DFT results

Q: What does harmonic transition-state theory on rev-vdW-DF2 give for the reaction Ru(PhEt)* → Ru(cyclo[C(CHCH3)CHCHCHCHCH])* + H* on Ru(0001) (PhEt: ethylbenzene) (remark: this method missed its lab check on barriers; an adsorbate's ring lies on the surface, and has nearly left its metal)?
A: The log10 kb (s⁻¹ per site, unit coverages) at 300 °C is 1.4.

Task: estimate the r²SCAN+rVV10 result for the band of the O-H stretch of hydrogen-bonded OH bonded to two Hf (the lower in wavenumber of 2 such; one mode per cell) at the reacting site after the step O-H* + MoF6 → O-MoF5* + HF on hydroxylated monoclinic HfO₂(1̄11) with terminal and bridging OH densities of 2.3 and 2.3 nm⁻² respectively (1.3 nm² cell) (remark: such values missed their lab check in r2SCAN+rVV10; other bonds also changed, which the equation doesn't show; the product may have lower forms).
Answer: harmonic wavenumber 3191 cm-1 and harmonic band position after H → D exchange 2326 cm-1